First-principles data

compound; space group; case; method; remark; highest zone-center phonon [cm-1]
SrSn2Se3; P-3m1; -; PET-OMAD-S (machine-learned potential); without LO-TO splitting; 164
magnesium gold fluoride MgAu2F8; C2/m, monoclinic; -; r2SCAN+D3(BJ); without LO-TO splitting; 615
RaAuSF; P4/nmm; -; HISS; without LO-TO splitting; 279
ordered CuIn0.5Ga0.5S2; I-4, tetragonal; uniaxially strained by -0.75% along [110]; HSE06; without LO-TO splitting; 345
vanadium iron zinc nitride VFe2ZnN; P4/mmm, tetragonal; -; MACE-MPA-0 (machine-learned potential); "not the ground state; without LO-TO splitting"; 538
Hg3CdTe4; P-43m; -; r²SCAN; without LO-TO splitting; 140
L12 Pt3In; Pm-3m; +3.6% uniaxial strain along [001]; vdW-DF3-opt1; without LO-TO splitting; 180
GeF4; I-43m, cubic; under 2 GPa pressure; vdW-DF3-opt1; without LO-TO splitting; 728
PbGe2Si2; R3m; on the lattice of SnGe2Si2; PBEsol; without LO-TO splitting; 386
ordered Ga0.5Al0.5P0.25As0.75; R3m, rhombohedral; fixed In2Al2PAs3 cell; r²SCAN; without LO-TO splitting; 339
zinc silicide Zn2Si; Fm-3m, cubic; -; HISS; without LO-TO splitting; 237
Pd7Ni intermetallic; Fm-3m, cubic; -; PBEsol; without LO-TO splitting; 253
ordered Cs0.75Rb0.25AsH; P1, triclinic; under 2 GPa pressure; MACE-MPA-0+D3(BJ) (machine-learned potential); without LO-TO splitting; 1763
SnGe6Si; R3m; -; PET-OMAD-S (machine-learned potential); without LO-TO splitting; 372
ordered Cd0.6Zn0.4S0.6Se0.4; R3m, rhombohedral; -; PBEsol; without LO-TO splitting; 326
ordered Sc0.4Ga0.4Al0.2N; R3m, rhombohedral; -; r²SCAN; without LO-TO splitting; 731
calcium vanadium nitride Ca2VN3; C2/c, monoclinic; -; PBEsol; without LO-TO splitting; 763
LuIrCoIn intermetallic; F-43m, cubic; -; PBEsol; without LO-TO splitting; 178
V5Ir intermetallic; Cmmm, orthorhombic; -; MACE-MPA-0 (machine-learned potential); without LO-TO splitting; 260
MoPdNi2Ge2; P4mm; -1% uniaxial strain along [001]; PBEsol; without LO-TO splitting; 291
Ga7AlN5As3; P3m1, trigonal; (0001) biaxial strain, ε = -3%; r²SCAN; without LO-TO splitting; 636
ScZr4Cd intermetallic; Cmmm, orthorhombic; -; HSE06; "doubtful: it relaxed to a cell whose proportions differ from the given one's by over 8%; without LO-TO splitting"; 212
ScTiCu4GeAl; P4/mmm; -; PET-OMAD-S (machine-learned potential); without LO-TO splitting; 311
potassium gallium selenide KGaSe2; C2/c, monoclinic; -; r²SCAN; without LO-TO splitting; 285